According to r2SCAN on HSE06 geometries, v_Ge in Ge (at the measured lattice, charge -1, spin 1/2, about Cs symmetry, nucleus: Ge with 3 Ge at 2.48 to 2.57 Å, 3.49 Å from the atom with the most spin, mean of 2 alike) (remark: probably depends on the cell's size; sensitive to the k-mesh; the isotropic part lacks core polarization) has an isotropic ⁷³Ge hyperfine coupling a of -19.5 MHz and an axial ⁷³Ge hyperfine coupling b (A∥ = a + 2b) of -1.22 MHz.